- intermetallic Zr5Cu3 (space group P4/mmm): LAK density of states within about 0.2 eV of the Fermi level 0.798 states/eV per atom
- intermetallic PtRhCo8 (space group P4/m), under biaxial strain of +3% in the (001) plane, other dimensions fixed: GGA-PBEsol density of states within about 0.2 eV of the Fermi level 1.230 states/eV per atom, spin polarisation near the Fermi level -71.64 %, largest spin moment on one atom 1.752 μB, mean in-plane stress, positive in tension 13.37 GPa
- iron cobalt nickel boride Fe2CoNiB4 (space group Amm2), (010) biaxial strain, ε = -0.5%: r²SCAN density of states within about 0.2 eV of the Fermi level 0.334 states/eV per atom, spin polarisation near the Fermi level 24.62 %, largest spin moment on one atom 1.273 μB
- NiZnAs (space group F-43m): optB88-vdW density of states within about 0.2 eV of the Fermi level 0.426 states/eV per atom, mean Fermi velocity 6.821 10⁵ m/s, shear modulus (Hill average) 34.20 GPa, Young's modulus (Hill average) 92.81 GPa, elastic constant C11 148.9 GPa, elastic constant C12 87.83 GPa
- intermetallic Cr4FeIr4 (space group Imm2): HSE (remark: doubtful: the cells may differ in a second way, such as a distortion that only some of them made, so their differences needn't come from the stated change) density of states within about 0.2 eV of the Fermi level 0.622 states/eV per atom
- Hg2PoTe (space group P4/mmm), +3% uniaxial strain along [110]: AM05+SOC density of states within about 0.2 eV of the Fermi level 0.594 states/eV per atom, mean Fermi velocity 6.785 10⁵ m/s
- zirconium molybdenum carbide Zr3MoC4 (space group I4/mmm), same cell size and shape as Ti3MoC4: HISS density of states within about 0.2 eV of the Fermi level 0.223 states/eV per atom
- LaFe2Ga (space group P63/mmc): GGA-PBEsol (remark: doubtful: two programs disagree under PBEsol) density of states within about 0.2 eV of the Fermi level 0.993 states/eV per atom, spin polarisation near the Fermi level -0.56 %, largest spin moment on one atom 1.197 μB
- titanium niobium nitride Ti4NbN4 (space group I4/m): GGA-PBEsol density of states within about 0.2 eV of the Fermi level 0.488 states/eV per atom, shear modulus (Hill average) 153.6 GPa, Young's modulus (Hill average) 386.1 GPa, elastic constant C11 513.7 GPa, elastic constant C12 144.6 GPa, elastic constant C13 150.2 GPa
- Ta5Sb (space group P2/m): r²SCAN density of states within about 0.2 eV of the Fermi level 0.617 states/eV per atom
- gold boride Au4B (space group R-3m), (0001) biaxial strain, ε = -1.6%: GGA-PBEsol density of states within about 0.2 eV of the Fermi level 0.355 states/eV per atom, energy relative to the unstrained cell 4.288 meV/atom, mean in-plane stress, positive in tension -2.698 GPa
- intermetallic AgInSn (space group R3m): GGA-PBEsol (remark: doubtful: it relaxed to a cell whose proportions differ from the given one's by over 8%) density of states within about 0.2 eV of the Fermi level 0.428 states/eV per atom, mean Fermi velocity 10.42 10⁵ m/s
- YScGa6 (space group P4/mmm): N12 density of states within about 0.2 eV of the Fermi level 0.399 states/eV per atom
- copper tin germanide Cu8SnGe (space group P422): DFT-LDA density of states within about 0.2 eV of the Fermi level 0.277 states/eV per atom
- intermetallic TiWRu3Co3 (space group P-4m2), (100) biaxial strain, ε = +1%: r²SCAN density of states within about 0.2 eV of the Fermi level 1.038 states/eV per atom, energy relative to the unstrained cell 2.374 meV/atom, mean in-plane stress, positive in tension 3.017 GPa
- TaMo7 (space group P4/mmm), -2.4% uniaxial strain along [110], other dimensions held: GGA-PBEsol (remark: doubtful) density of states within about 0.2 eV of the Fermi level 0.510 states/eV per atom
- intermetallic Hf5Pt4Au (space group P4/mmm), same cell size and shape as Ti5Pt4Au: HLE17 density of states within about 0.2 eV of the Fermi level 0.729 states/eV per atom
- hafnium titanium carbide Hf4TiC5 (space group R-3m), same cell size and shape as Ta4TiC5: r2SCAN+rVV10 density of states within about 0.2 eV of the Fermi level 0.128 states/eV per atom
- copper tin zinc oxide CuSnZn2O4 (space group Pmm2): GGA-PBEsol density of states within about 0.2 eV of the Fermi level 0.638 states/eV per atom, spin polarisation near the Fermi level -66.35 %, largest spin moment on one atom 0.515 μB
- Sn3Si6C (space group Imm2), (001) biaxial strain, ε = +0.5%: WC (remark: doubtful: the k-mesh, or the interpolation on it, may be too coarse) density of states within about 0.2 eV of the Fermi level 0.130 states/eV per atom
- tantalum carbide Ta6C (space group P-31m): r²SCAN density of states within about 0.2 eV of the Fermi level 0.820 states/eV per atom
- intermetallic Pt4Fe4Ga (space group I4/mmm): HSEsol density of states within about 0.2 eV of the Fermi level 0.348 states/eV per atom, spin polarisation near the Fermi level -35.93 %, largest spin moment on one atom 3.382 μB
- tin germanide SnGe3 (space group P3m1): LAK density of states within about 0.2 eV of the Fermi level 0.141 states/eV per atom
- intermetallic VRe8 (space group I4/mmm): HSE density of states within about 0.2 eV of the Fermi level 0.688 states/eV per atom